Formula & System & Functional & Remark & Shortest Si–O distance between the molecule and the surface (Si in the molecule, O in the surface) [Å] & net Bader charge of the adsorbed molecule [e] \\
\hline
dried non-crystalline SiO2 featuring exposed, strained Si sites and free OH groups at an areal density of 1.4 nm⁻² & SiH3Cl adsorbed, 1.45 nm² of surface per supercell & r2SCAN+rVV10 & one patch of a glass that a learned potential made; the slab has a lower form & 2.85 & 0.02 \\